surface reaction CH3OH(ads) → CH2OH(ads) + H(ads) on Cp-covered Ir(211) (1.6 Cp nm⁻²), 1.82 nm² cell; RPBE//rev-vdW-DF2 (remark: the clean surface's cell may differ in width); TS energy shift, covered minus clean surface, gas-referenced: 0.17 eV
reaction Ru(cymene)(chd)* + O* → Ru(cyclo[C(CH(CH3)2)CHCHC(CH2)CHCH])(chd)* + OH* on Ru(0001) precovered with 7.5 O per nm², 1.59 nm² cell, chd: 1,3-cyclohexadiene, cymene: p-cymene; rev-vdW-DF2 (remark: this method missed its lab check on clean surfaces' barriers; it binds differently on the clean surface; the clean surface's cell may differ in width); TS energy shift, covered minus clean surface, gas-referenced: 1.44 eV
reaction Rh(acac)(cod)* → Rh(CH3C(O)CHC(CH2)O)(cod)* + H* on Rh(111) precovered with 15.9 Zn per nm², 1.57 nm² cell, acac: acetylacetonate, cod: 1,5-cyclooctadiene; RPBE//rev-vdW-DF2 (remark: it binds differently on the clean surface); TS energy shift, covered minus clean surface, gas-referenced: 1.89 eV
dissociation of adsorbed CCO to adsorbed CO and C on the Mo(321) surface with atomic oxygen preadsorbed at a coverage of 18.9 nm⁻², 1.11 nm² cell; rev-vdW-DF2 (remark: this method missed its lab check on clean surfaces' barriers; the layer has a lower arrangement that the search missed; the surface itself rearranges; counts from the reactant's rearranged layer; may include a further rebuilding of the surface); TS energy shift, covered minus clean surface, gas-referenced: 4.22 eV